Calculations on the Al(NH$_2$)$_2$ + NH$_2$ dissociation channel of the isolated Al(NH$_2$)$_3$ molecule with ωB97M-V//ωB97X-D3(BJ) (remark: not checked against measurements) yield a bond dissociation energy at 0 K of 4.70 eV. Calculations on perovskite SrTiO$_3$ with 1 Sr replaced by La and 1 O by N in a supercell of 4 formula units (lowest-energy config. found, stress = 0, SG P1, pseudocubic a ≤ b ≤ c, single domain, 0 K, const. strain) with r²SCAN+rVV10 with PBEsol's Born charges and ε∞ (remark: this method missed its lab check; the cell is polar, so this may be a frozen ferroelectric's response; omits the quantum motion that keeps real SrTiO3 non-polar) yield a lowest principal static permittivity of 124, a middle principal static permittivity of 197 and a highest principal static permittivity of 305. Calculations on an In atom (with a share of the trapped electrons; neighbours O at 2.11, 2.26 and 2.28 Å; nearest metal In at 3.06 Å; 1.67 Å from the defect) at an O vacancy (charge 0; the missing O was bonded to 4 In; nearest metals In at 1.7 Å, In at 2.2 Å, In at 2.3 Å, In at 2.6 Å and Zn at 3.1 Å) in a-InZnO (In:Zn = 1:1) with LAK ΔSCF on r²SCAN geometries (remark: not checked against measurements; a learned potential made the glass; includes a lasting rearrangement of the glass) yield a core-level In 3d binding-energy shift (relative to its element's mean in the defect-free film) of -0.04 eV. With PBE0-D3(BJ)//ωB97X-D3(BJ), we obtain for the gas-phase dissociative electron attachment e⁻ + Hf(MeCp)Me(OMe) → Hf(MeCp)Me⁻ + OCH3 (remark: not checked against measurements) a thermochemical threshold energy at 0 K of 4.73 eV. Calculations on the reaction Ru(PhEt)* + O* → Ru* + cyclo[C(CH2CH3)CH(O)CHCHCHCH]* on Ru(10-15) (PhEt: ethylbenzene) with harmonic transition-state theory on RPBE//rev-vdW-DF2 (remark: the barrier may be too low, as DFT didn't follow the whole path; a much lower path may exist; only an estimate, as no saddle converged) yield a log10 of the forward rate constant in s⁻¹ (200 °C, per site at unit coverages) of -13.9, a log10 of the forward rate constant in s⁻¹ (300 °C, per site at unit coverages) of -8.9, a log10 of the forward rate constant in s⁻¹ (400 °C, per site at unit coverages) of -5.5 and a log10 of the backward rate constant in s⁻¹ (300 °C, per site at unit coverages) of 8.5. With HSE06 (relaxed in HSE06), we obtain for F on O's site in amorphous In-Ga-Zn oxide (In:Ga:Zn = 1:3:2) (at an O site originally bonded to Ga at 1.86 Å, Ga at 1.87 Å, Ga at 2.19 Å, In at 2.30 Å) (remark: a learned potential made the glass; not checked against measurements; one site in one model) a reaction energy of filling the O vacancy (negative if favourable) (from ½F2, charge 0 when empty and +1 when filled, Fermi level at the conduction band minimum) of -3.74 eV and a reaction energy of filling the O vacancy (negative if favourable) (from ½F2, charge +2 when empty and +1 when filled, Fermi level at the conduction band minimum) of -4.42 eV. With r²SCAN, we obtain for ruthenium on the zirconium site (Ru$_{Zr}$) in monoclinic O$_2$Zr (space group P2$_1$/c, No. 14) (charge state -2) (remark: such values missed their lab check, which had only other elements) an initial-state Zr 3d binding-energy shift from the perfect crystal (one atom 3.9 Å from the defect's centre, the lower in value of 2 sorts there) of -0.59 eV and an initial-state Zr 3d binding-energy shift from the perfect crystal (one atom 3.9 Å from the defect's centre, the higher in value of 2 sorts there) of -0.48 eV. Calculations on gaseous Ni(MeCp) (name: (methylcyclopentadienyl)nickel) with B2GP-PLYP-D3(BJ)//ωB97X-D3(BJ) (remark: not checked against measurements; a ground state's spin is unsure) yield an adiabatic electron affinity of 0.71 eV and an anion vertical detachment energy of 0.86 eV. With scalar-relativistic r²SCAN, we obtain for an isolated pair of neutral Mn and Co atoms (lowest electronic state found, spin-unrestricted) an expectation value of S² (0.6 Å apart) of 6.00, an expectation value of S² (0.7 Å apart) of 6.03, an expectation value of S² (0.8 Å apart) of 6.03, an expectation value of S² (0.9 Å apart) of 2.18, an expectation value of S² (1 Å apart) of 2.01 and an expectation value of S² (1.1 Å apart) of 2.01. Calculations on the gas-phase ion-pair formation e⁻ + cyclohexene → C6H9⁺ (SMILES [CH]1C=CCCC1) + H⁻ + e⁻ with ωB97M-V//ωB97X-D3(BJ) (remark: not checked against measurements) yield a thermochemical threshold energy at 0 K of 9.66 eV. With B2GP-PLYP-D3(BJ)//ωB97X-D3(BJ), we obtain for Cu⁺ production in the gas phase through e⁻ + CuH → Cu⁺ + H + 2e⁻ (remark: not checked against measurements) a thermochemical threshold energy at 0 K of 10.42 eV. Calculations on an Ti cluster (n = 3) deposited on α-cristobalite SiO$_2$(101) with 4.9 Q³ (single) silanols per nm² (lowest-energy 3D or upright configuration) with r²SCAN+rVV10 (remark: may include a change of the surface itself) yield a shortest Ti-Ti distance within the cluster of 2.40 Å, a shortest distance to a surface O atom of 2.16 Å, a net Bader charge on the cluster of 1.17 e, a net Hirshfeld spin moment on the cluster of 4.0 μB and an adhesion energy against the free cluster frozen in this shape (positive if bound) of 2.40 eV. With transition-state theory on optB88-vdW//r²SCAN+rVV10, we obtain for the reaction [C5H7O2]* + Ti(NMe2)4 → NMe2* + [C5H7O2]Ti(NMe2)3 (Ti(NMe2)4 = tetrakis(dimethylamido)titanium) at a full inhibitor layer of acetylacetone (enol) (bound by Hacac + NH2* → C5H7O2* + NH3; 3.4 per nm²) on amorphous Si$_3$N$_4$ with 4.3 NH$_2$ and 4.3 NH per 100 Å² of surface (at a gas pressure of 10 Pa, in a 1.16 nm² simulation cell) (remark: not checked against measurements; from a constrained structure, not a true saddle; its edge-sharing tetrahedra may be unusually reactive; one patch of a glass that a learned potential made; the final products' energy is unknown; the slab has a lower form; with estimated vibrations) a log10 of the net rate per site in s⁻¹, ignoring competing reactions (150 °C) of -57.6, a log10 of the net rate per site in s⁻¹, ignoring competing reactions (250 °C) of -47.4 and a log10 of the net rate per site in s⁻¹, ignoring competing reactions (350 °C) of -40.4. With r²SCAN with a full core hole, we obtain for an O atom (neighbours Ga at 1.84 Å (which has 4 O), Zn at 2.11 Å (4 O), Zn at 2.17 Å (4 O), In at 2.19 Å (5 O)) in a-In–Ga–Zn–O with cation ratio In:Ga:Zn = 1:3:6 (quenched structure 1, no defects, broadening of 1 eV, energy axis shifted so the ZnO peak matches experiment) (remark: not checked against measurements; a learned potential made the glass) a peak cross-section of the O K-edge absorption (1st of 2 peaks) of 1.04 Mb and a peak cross-section of the O K-edge absorption (2nd of 2 peaks) of 0.93 Mb. Calculations on tin on the hafnium site (Sn$_{Hf}$) in m-HfO$_2$ (charge -1, spin 1/2, about C1 symmetry, nucleus: Hf with 7 O at 2.06 to 2.23 Å, 4.0 Å from the atom with the most spin, mean of 2 alike) with r²SCAN on HSE06 geometries (remark: this charge is never the stable one; the isotropic part lacks core polarization) yield an isotropic ¹⁷⁷Hf hyperfine coupling a of 5.79 MHz and an axial ¹⁷⁷Hf hyperfine coupling b (A∥ = a + 2b) of 0.70 MHz. With PBEsol, we obtain for S substituting for Si at the coincidence interface between O-terminated α-quartz SiO$_2$(0001) and B20 CoSi(001) (Γ = 1/1.54 atoms/nm², 8:7 interface supercell, twisted by 0°, SiO$_2$ lattice strained 2.9% and 1.8%) (remark: not checked against measurements; an idealized interface, with no sites tried inside the SiO2; the partner has distorted; the host has moments that may be an artifact; the interface was relaxed in a higher electronic state) a segregation energy from a substitutional site in bulk CoSi (negative if bound) (most stable site) of -1.58 eV. Calculations on rutile TiO$_2$ with 2 Y_Ti and 1 V_O per 12-f.u. cell (most favorable arrangement found, P1 symmetry, no external stress) with r²SCAN+rVV10 (remark: not checked against measurements; the rutile cell can't hold a distortion that may lower it) yield an effective coordination number of Ti of 5.1, a largest displacement of Ti from its ideal site of 0.43 Å and a largest displacement of O from its ideal site of 0.36 Å. Calculations on an O atom (bonded to 2 In and 2 Zn; 3.26 Å from the defect) at an O vacancy (charge 0; the missing O was bonded to 3 In; nearest metals In at 1.8 Å, In at 2.3 Å, In at 2.3 Å, Ga at 3.6 Å and Zn at 3.6 Å) in amorphous InGaZnO4 of low density (5.53 g/cm³) with r²SCAN (remark: not checked against measurements; a learned potential made the glass; with the core hole its sign may differ) yield an initial-state O 1s binding-energy shift (relative to its element's mean in the defect-free film) of 0.42 eV and an initial-state O 1s binding-energy shift (relative to the same atom without the defect) of 0.21 eV. Calculations on the reaction MoCl* → Mo* + Cl* on Mo(321) precovered with 7.2 Cl per nm² (supercell area of 1.11 nm²) with optB88-vdW//rev-vdW-DF2 (remark: the same calculation in rev-vdW-DF2 missed its lab check on clean surfaces' barriers; the layer rearranges into a higher form than its reference, and a lower one may exist; an adsorbed state may be short-lived; the barrier may be far too high, as the path may not begin at the reactant's lowest pose; the saddle has no imaginary mode on a rigid slab) yield an activation barrier from the adsorbed reactant of 0.96 eV. With RPBE//rev-vdW-DF2, we obtain for CH$_2$CCHCCH(ads) → CHCCHCCH(ads) + H(ads) on IrAl(110) with mixed Al/Ir termination (remark: not checked against measurements) a reaction energy (each species adsorbed separately) of -0.05 eV. Calculations on the reaction Mo((CH3)3CN)2(N(CH3)2)2(NH)* → Mo((CH3)3CN)2(N(CH3)2)2* + NH* on Mo/N-terminated β-Mo2N(001) with RPBE//rev-vdW-DF2 (remark: this method puts whole depositions too far uphill) yield a reaction energy (each species adsorbed separately) of -0.74 eV. With RPBE on rescaled r²SCAN geometries, we obtain for the substitutional Ru-Ru pair on Cu sites in Cu (space group Fm$\bar{3}$m, No. 225) (supercell with 108 lattice sites) (remark: not checked against measurements; the interaction reaches far, so further shells and periodic images may matter; only an order of magnitude, with no vibrational entropy) a log10 of the equilibrium pairing constant (the pairs' concentration over the product of the lone atoms', all per host atom, in dilute solution at 100 °C) of 4.8 and a log10 of the equilibrium pairing constant (the pairs' concentration over the product of the lone atoms', all per host atom, in dilute solution at 400 °C) of 3.0. Calculations on an isolated W atom on suspended defect-free single-layer 2H-MoS$_2$, strained 2% biaxially in tension with rev-vdW-DF2 on r²SCAN+rVV10 geometries (remark: the same calculation in r2SCAN+rVV10 missed its lab check; a lower state that displaces an atom of the sheet isn't counted) yield a binding energy (at its deepest site, against the free atom, positive if bound) of 4.64 eV. Calculations on the reaction Si-N + CH3OH → Si-OCH3 + H-N of one molecule with one Si-N bond in a-SiCN:H (39 at.% H, Si$_{36}$N$_{22}$C$_{28}$H$_{54}$) (lowest identified by screening such bonds) with r²SCAN on r²SCAN+rVV10 geometries (remark: the same calculation in r2SCAN+rVV10 missed its lab check on reaction energies; the glass is a bond-switching model) yield a reaction energy (from the free gas and the empty glass, negative if favourable) of -1.58 eV. With HSE06 on r²SCAN geometries, we obtain for an O atom (bonded to 3 In and 1 Zn; 3.51 Å from the defect) at interstitial H (charge -1; as H on metal; nearest metals In at 1.7 Å, In at 2.2 Å, Zn at 2.3 Å, Zn at 3.4 Å and In at 3.5 Å) in amorphous In-Ga-Zn oxide (In:Ga:Zn = 10:1:1) (remark: such values missed their lab check; a learned potential made the glass; usually not the lowest form at this charge; includes a lasting rearrangement of the glass) a quadrupole coupling C_Q of ¹⁷O of 2.91 MHz. With r²SCAN, we obtain for Ca$_2$GeIn$_2$Sr (space group Cmcm, No. 63) (c > b > a) a lattice constant a of 4.580 Å, a lattice constant b of 11.777 Å and a lattice constant c of 13.547 Å. Calculations on wurtzite GaN with B on 4.17% of the cation sites (stress-free, one quasi-random Ga46B2N48 cell, single domain) with r²SCAN (remark: not checked against measurements) yield an elastic constant C11 of 370 GPa, an elastic constant C12 of 134 GPa, an elastic constant C13 of 97 GPa, an elastic constant C33 of 409 GPa and an elastic constant C44 of 101 GPa. With PBEsol ΔSCF on r²SCAN geometries, we obtain for interstitial zinc (Zn$_{i}$) in wurtzite OZn (space group P6$_3$mc, No. 186) (charge +2, atom: Zn with 6 O at 2.03 to 2.33 Å and 6 Zn at 2.42 to 2.68 Å, part of the defect) (remark: such values missed their lab check, which had only other elements) a core-level Zn 2p binding-energy shift (relative to the perfect crystal) of 1.95 eV. With r²SCAN, we obtain for chlorine interstitial (Cl_i) in amorphous In-Ga oxide with In:Ga = 1:2 (vs. ½Cl$_2$, Fermi level set to the CB edge, relaxed site structure for q = -1: twofold-coordinated chloride, r(Cl–Ga) = 2.47 Å and r(Cl–In) = 2.50 Å) (remark: a learned potential made the glass; not checked against measurements; one site in one model) a formation energy (charge -1) of -0.47 eV. With r²SCAN on r²SCAN+rVV10 geometries, we obtain for the reaction Si-C + H2O → Si-OH + H-C of one molecule with one Si-C bond in amorphous SiBCN with 8% H (modelled as Si28B24N54C8H10) (mean over 3 typical bonds) (remark: the same calculation in r2SCAN+rVV10 missed its lab check on reaction energies; the glass is a bond-switching model; this glass's gap and easiest reactions may be those of defects; many such bonds gave no path; at some sites the attacked bond doesn't fully break) a reaction energy (from the free gas and the empty glass, negative if favourable) of 1.89 eV. With r²SCAN+rVV10, we obtain for wurtzite ZnO with Mg on 50% of the cation sites, with the dopants filling whole columns along c (stress-free, Zn24Mg24O48 cell) an effective coordination number of Zn of 4.0, a mean bond length of Zn of 1.973 Å, an effective coordination number of Mg of 4.0, a mean bond length of Mg of 1.963 Å, an effective coordination number of O of 4.0 and a mean bond length of O of 1.968 Å. Calculations on the aqueous cleavage of the Si-Si bond of Si(OH)2-Si on an edge of a ten-atom cage cut from silicon and capped with H, as on a (100) face (a cluster model of silicon) by HF2⁻ (3 further explicit waters, etchant at 1 mol/L, associative path) with ωB97M-V/SMD//B3LYP-D4 (remark: this method missed its lab check) yield a gas-phase electronic part of the Gibbs energy barrier at 25 °C of -123.5 kJ/mol, a continuum solvation part of the Gibbs energy barrier at 25 °C of 106.6 kJ/mol, a zero-point part of the Gibbs energy barrier at 25 °C of 8.4 kJ/mol, a thermal enthalpy part of the Gibbs energy barrier at 25 °C of -2.6 kJ/mol and an entropic (-TΔS) part of the Gibbs energy barrier at 25 °C of 61.8 kJ/mol.